Simulation summary

Compound  Symmetry  System  Functional  Remark  Result
cubic aluminum niobate  F-43m, cubic  N substituting for O (NO), 1 in every 16 substituted  DFT-r2SCAN  -  a-axis length 8.301 Å; avg. dopant–NN distance (2 neighbors) 1.872 Å; change in cell volume per atom 1.017 %
tetragonal BaCaSrFeO6  I-4, tetragonal  -  DFT-r2SCAN  doubtful  mixing enthalpy with respect to I4/m Ba2SrFeO6 and I4/m Ca2SrFeO6 27.32 meV atom⁻¹
RhIr2Te6  C2/m  Bi substituting for Ir, 1 in 12  DFT-HSE06  doubtful: it includes the strain energy of another functional's geometry  substitution energy 2.69 eV
(010) orthorhombic Ta2Nb3Ru surface  Cmmm, orthorhombic  d_slab = 20.4 Å  DFT-r2SCAN  -  surface energy γ 2.49 J/m2